{"formula": "monoclinic HfO2, space group P21/c, with Ti substituted on 6.25% of the cation sublattice", "case": "Hf30Ti2O64 SQS supercell, one configuration, matched to the polar phase's (001) plane at -3% biaxial strain, own lowest-energy orientation", "xc": "r²SCAN+rVV10", "effective coordination number of Ti": 5.9, "mean bond length of Ti [Å]": 1.989, "effective coordination number of Hf": 6.6, "mean bond length of Hf [Å]": 2.097, "effective coordination number of O": 3.4, "mean bond length of O [Å]": 2.089}